According to B3LYP-D4/C-PCM, the second intermediate in the aqueous cleavage of the Ge-Sn bond of GeF3-SnH3 (a cluster model of GeSn) by F⁻ (3 further explicit waters, etchant at 1 mol/L, associative path; at this point: adduct) has a Ge-Sn distance (bond to the leaving group) of 2.635 Å, a Ge-O distance (new bond) of 2.206 Å and an angle between the new bond and the bond to the leaving group of 91 degrees.